Simulation summary

| crystal | symmetry | case | method | net spin moment of the cell [μB] | largest spin moment on one atom [μB] |
|---|---|---|---|---|---|
| MgCrO4 | C2/m | neutral Mg-site vacancy (site 2 of 2), supercell size: 24 atoms | TM | 1.998 | 0.524 |